Simulation summary

Q: What does ωB97M-V//ωB97X-D3(BJ) give for the gas-phase dissociative ionization e⁻ + Ru(allyl)2(CO)2 → Ru(allyl)(CO)2 + allyl⁺ + 2 e⁻ (remark: not checked against measurements)?
A: The thermochemical onset at 0 K is 10.40 eV.

Task: estimate the DFT-HSE06 result for a carbon–carbon defect pair (C_O–C_Si) in α-quartz silicon dioxide (#154) (charge +1, spin 1/2, about C1 symmetry, nucleus: O with 2 Si at 1.60 to 1.62 Å, 2.79 Å from the atom with the most spin).
Answer: ¹⁷O A-tensor eigenvalue of smallest magnitude -0.30 MHz, ¹⁷O A-tensor eigenvalue of intermediate magnitude -0.51 MHz, oxygen-17 hyperfine interaction tensor eigenvalue farthest from zero -8.43 MHz and core spin-polarisation contribution to A_iso(¹⁷O) 1.88 MHz

Task: estimate the LAK on r2SCAN geometries result for an O atom (neighbours Ga at 1.84 Å (which has 4 O), Zn at 1.86 Å (3 O), In at 2.14 Å (5 O); 2.74 Å from the defect) at an O vacancy (charge +1; the missing O was bonded to 1 In and 3 Zn; nearest metals Zn at 1.7 Å, Zn at 1.7 Å, Zn at 1.9 Å, In at 2.4 Å and Ga at 3.6 Å) in amorphous In-Ga-Zn oxide (In:Ga:Zn = 1:1:4) (remark: a learned potential made the glass; this form is never the stable one in HSE06).
Answer: local s spin magnetization inside the PAW sphere 0.004 electrons and atomic p spin population (PAW sphere) 0.050 electrons

Task: estimate the rev-vdW-DF2 result for O in place of one W atom 2.2 Å below the W(110) surface (O relaxes off the site).
Answer: O height above the topmost atoms of the clean surface -1.24 Å, O offset from the lattice site 1.31 Å, closest oxygen–tungsten contact distance 2.10 Å, QTAIM charge of O -1.17 e and max. host atom displacement 0.29 Å

Task: estimate the PBEsol ΔSCF on r2SCAN geometries result for a nitrogen–silicon defect pair (N_O–Si_Zr) in monoclinic zirconium oxide (charge +3, on the O site with 3 Zr at 2.05 to 2.16 Å, atom: Zr with 6 O at 2.03 to 2.23 Å and 1 N at 2.57 Å, 2.2 Å from the defect) (remark: such values missed their lab check, which had only other elements).
Answer: Zr 3d binding energy shift with respect to the pristine bulk 0.54 eV

Task: estimate the PBEsol ΔSCF on r2SCAN+rVV10 geometries result for a Si atom (bonded to 2 H, and to 2 Ru and 2 Al of the surface) of intact adsorbed SiH3 on bare RuAl(110) (coverage 1.00 per nm²) (remark: its lab check passed, but had no case like this; partly dissociated, with a bond stretched by over 18%; at best metastable, as a reacted form is lower).
Answer: binding energy Eb of the silicon 2p3/2 level with respect to the Fermi energy after calibration to one experimental line 99.52 eV

Q: What does ωB97M-V//PBE0-D3(BJ) give for the gas-phase reaction Si(OtBu)4 + HF → SiF(OtBu)3 + tBuOH (remark: not checked against measurements)?
A: The reaction enthalpy at 298 K is -30.1 kJ mol⁻¹, the Gibbs free energy change of the reaction at 298 K and 1 bar is -49 kJ mol⁻¹, the Gibbs free energy change of the reaction at 500 K and 1 bar is -64 kJ mol⁻¹ and the Gibbs free energy change of the reaction at 700 K and 1 bar is -79 kJ mol⁻¹.

Task: estimate the LAK on r2SCAN geometries result for an O atom (bonded to 1 In and 2 Zn; 3.48 Å from the defect) at an O vacancy (charge 0; the missing O was bonded to 2 In and 2 Zn; nearest metals In at 1.7 Å, Zn at 1.8 Å, In at 2.4 Å, Ga at 3.0 Å and Zn at 3.5 Å) in amorphous-phase InGaZnO₄ (remark: such values missed their lab check; a learned potential made the glass; includes a lasting rearrangement of the glass).
Answer: C_Q(¹⁷O) 4.04 MHz

Task: estimate the HSE06 on r2SCAN geometries result for a Ga atom (bonded to 4 O at 1.83 to 1.91 Å) in non-crystalline In–Ga–Zn oxide with [In]:[Ga]:[Zn] = 1:3:6 (defect-free quenched configuration #1) (remark: such values missed their lab check; a learned potential made the glass).
Answer: ⁷¹Ga QCC (C_Q) 22.1 MHz

Task: estimate the CCSD(T) with measured sublimation enthalpies and rev-vdW-DF2's formation energy of the solid result for the reaction 2 Ru(dmbd)(CO)3(g) + 3 SiCl4(g) + 4 H2(g) → Ru2Si3(s) + 4 CH3CCH(g) + 6 CO(g) + 12 HCl(g) (dmbd: 2,3-dimethylbutadiene).
Answer: enthalpy of reaction at 298 K 16.08 eV

Q: What does RPBE + dilute-defect thermodynamics give for titanium monosilicide (#62) (0.2 at.% Ti-rich) (remark: the same calculation in r2SCAN missed its lab check on diffusion in compounds)?
A: The Ea,eff for V_Si-mediated diffusion along [001] at 300 °C (formation + migration) is 3.21 eV, the Ea,eff for V_Ti-mediated diffusion along [001] at 300 °C (formation + migration) is 6.89 eV, the Q_eff for c-axis diffusion via divacancies at 300 °C, E_f + Em is 5.32 eV and the apparent activation energy for diffusion parallel to c by the Si interstitial mechanism at 300 °C, formation and migration energies combined is 7.00 eV.

Task: estimate the ωB97X-D3(BJ) result for gaseous Mn(OAc)⁺ (sextet, cation of: (acetato)manganese).
Answer: Hirshfeld charge q(Mn) 1.04 e, Hirshfeld charge on the acetato ligand -0.04 e, Hirshfeld spin population on the Mn atom 4.76 and Hirshfeld spin population on the acetato ligand 0.24

Q: What does RPA@PBEsol//r2SCAN+rVV10 give for HfCl₄ over a complete fcc-hollow H adlayer on Ru(0001) (coverage 0.99 × 10¹⁴ cm⁻², molecular state) (remark: not checked against measurements)?
A: The adsorption energy, negative when adsorption is favourable is -0.42 eV.

Task: estimate the PBEsol on r2SCAN geometries result for one impact of a neutral 5 eV Cl atom on bare (100) face of Si with tilted dimers in p(2×2) periodicity (normal impact on a slab at 0 K, aimed 0.1 Å away from the topmost Si, with a top Si atom 0.10 Å off the incident axis and another Si, 1.4 Å deep, 1.82 Å off it) (remark: not checked against measurements; one trajectory, not a mean).
Answer: lasting energy change (of the relaxed slab holding the Cl and whatever left it, at rest, over the untouched slab and the free projectile) -3.92 eV

Task: estimate the r2SCAN+rVV10 result for the reaction Si-CH3 + H2S → Si-SH + CH4 of one molecule with one Si-CH3 bond in hydrogenated amorphous silicon carbon nitride (SiCN:H) with 39 at.% H (model composition Si₃₆N₂₂C₂₈H₅₄) (reactant state with the molecule at one bond selected as typical: 1.86 Å long, 2 N and 2 C on the attacked Si, 3 H and 1 Si on the outgoing C, whose other bonds lie at 110°, 111° and 112° to it) (remark: the glass is a bond-switching model).
Answer: Bader atomic charge Q of the attacked silicon centre 2.97 e, q_Bader(leaving C) -0.80 e, Bader effective charge of the S atom originating from the molecule -0.02 e and net Bader charge on the transferring H 0.05 e

Task: estimate the B2GP-PLYP-D3(BJ)//ωB97X-D3(BJ) result for the gas-phase dissociation SiCl3(NSi2H6) → SiCl2(NSi2H6) + Cl (remark: not checked against measurements).
Answer: bond dissociation energy (BDE) at 0 K 4.72 eV